DFT results

## ScNbFeSiGe (Cm)
HISS+SOC results
remark: doubtful: it includes the strain energy of another functional's geometry
enthalpy of mixing ΔH_mix from the C2/m end members ScNbFeSi2 and ScNbFeGe2: 4.525 meV/atom